First-principles data

## ordered AgAlSe₀.₅S₁.₅ [C2], temperature: 300
HSE results
lattice contribution to the thermal conductivity at 300 K, maximum over all directions (Boltzmann transport, HSE06): 1.39 W/m·K
average isotopically pure lattice thermal conductivity at 300 K (BTE, HSE06): 1.24 W/m·K
HSE06-BTE ratio of four-phonon to total scattering for heat-conducting modes at T = 300 K: 24.2 %
phonon mean free path at which the normalized cumulative κ_L reaches 0.5 (BTE with HSE06, T = 300 K): 32.2 nm
lattice thermal conductivity along the a axis at 300 K from the Boltzmann transport equation with HSE06: 1.22 W/m·K
lattice contribution to the thermal conductivity along b at 300 K (Boltzmann transport, HSE06 hybrid functional): 1.20 W/m·K

## Rb₅O₂F [Cmcm]
r²SCAN results
volume per atom: 32 Å3/atom